We ran r²SCAN on Al2 Mn1 Sc8 [Immm] and found that its magnetisation is 0.096 T and its spin polarisation at Fermi level is 48 %.

When Nb1 Se4 [P4/mcc] is calculated with r²SCAN, the mean Bader basin volume (Nb) is 13.0 Å³ and the mean Bader basin volume (Se) is 25.2 Å³.